Computed values

Compound	System	Functional	Remark	Result
Al(CH₃CH(CH₂)CH₃)2Cl/Al₃Sc(111) (Al/Sc termination)	-	optB88-vdW//rev-vdW-DF2	the same calculation in rev-vdW-DF2 missed its lab check	binding energy to the surface (negative if bound) -2.01 eV; E_f (vs. Al(s), CH₄(g), HCl(g), H₂(g)) 1.76 eV
wurtzite-type AlN with neodymium substituted on 8.33% of the cation sites	stress-free, one quasi-random Al44Nd4N48 cell	DFT-HSE06	not checked against measurements	a 3.177 Å; lattice parameter c 5.051 Å
isolated neutral Pd–Tl atom pair	lowest electronic state found, head-on collision, by centre-of-mass energy	scalar-relativistic Hartree-Fock	not checked against measurements	r_min(E = 1000 eV) 0.755 Å; r_min(E = 3000 eV) 0.555 Å
isolated slab with 8 metal-atom layers built from bulk P21/c Hf₀.₅Zr₀.₅O₂ in the (-101) orientation	Hf and Zr in alternate planes, with 3 NH3 taken up on each face per 35 Å² cell	r²SCAN+rVV10	not checked against measurements	E_surf (mean of both faces, relative to the crystal and free NH3 at 0 K) 0.32 J/m2; energy with respect to the bulk monoclinic (P21/c) phase and isolated NH₃ at 0 K 88.6 meV per cation; total-energy change on adsorption per NH₃ added to the pristine slab (negative if stabilizing) -1.022 eV